r²SCAN+U predicts that Li<sub>4</sub>Ba<sub>7</sub>Co<sub>4</sub>O<sub>17</sub> [P-43m] has a net magnetization of 0.00 μB/atom.
r²SCAN+rVV10 gives ferric sulfide [Cmc2<sub>1</sub>] a bulk elastic modulus of 29 GPa.
DFT-r2SCAN gives NaMgAlF<sub>6</sub> [P2<sub>1</sub>] a modulus of rigidity (G) of 43 GPa and an E-modulus of 104 GPa.
DFT-r2SCAN gives AuSnF8 [P1] (no spin) an atomic volume of 14.0 A^3/atom.
DFT-HSE06 predicts that IrTeBr [P3m1] has a calculated E<sub>g</sub> of 1.80 eV.
r²SCAN+U gives Ba<sub>2</sub>NiTeO<sub>6</sub> [Fm-3m] a ρ of 6.91 g/cm³.
diffusion Monte Carlo on cohesion (with LDA's fixed nodes, against r²SCAN+rVV10) gives NaSbBr<sub>6</sub> [R-3] a diffusion Monte Carlo correction to the cohesive energy of -0.07 eV per atom.
DFT (LDA) gives LiV<sub>4</sub>NS<sub>4</sub> [R-3m] an atomic volume of 12.1 A^3/atom.
PBEsol, harmonic predicts that NbBeB [P-6m2] has a minimum PBEsol ω<sub>opt</sub> at Γ (< 0 if imaginary) of 410 cm-1, a PBEsol wavenumber of the highest mode at q = 0 with no LO-TO correction of 830 cm-1, a minimum phonon wavenumber over wave vectors that double the unit cell (DFT-PBEsol, negative when imaginary) of 200 cm-1, a most negative imaginary-mode wavenumber calculated with the PBEsol functional (0 if none) of 0 cm-1, a highest phonon frequency calculated with PBEsol of 866 cm-1 and a ⟨ω<sub>ph</sub>⟩ from PBEsol of 490 cm-1.
DFT-HSE06 gives Li2Mg2GeO5 [P21] a calculated E<sub>g</sub> of 5.39 eV.
rev-vdW-DF2 gives HfSeBr<sub>2</sub> [C2/m] an atomic volume of 28.9 A^3/atom.
DFT-r2SCAN predicts that YCo<sub>3</sub>Zn<sub>2</sub> [P6/mmm] (wavelength: 633, thickness: 10) has a b* of 4, a chroma in the L*a*b* color space of 4, a solar absorptance α<sub>s</sub> (flat surface) of 39 %, a visible light transmittance of a film 10 nm thick of 26 %, a photon-energy span of the hyperbolic band of 0.00 eV and an absolute reflectance anisotropy between polarizations at 633 nm of 6 points.